Calculated properties

| crystal | functional | remark | hopping diffusion barrier E_hop along the lowest-barrier direction [eV] |
|---|---|---|---|
| single Zn adatom on a monolayer of Zn adopting the in-plane lattice of Cu(111) | RPBE | not checked against measurements; the added element's arrangement is assumed | 0.002 |
| single Co adatom on a 1-ML pseudomorphic Mo overlayer on Ru(0001) | RPBE | not checked against measurements; functionals disagree on its spin; the added element's arrangement is assumed | 0.227 |
| a single W adatom on W(110) under 3% of biaxial compression | r2SCAN+rVV10 | not checked against measurements | 0.946 |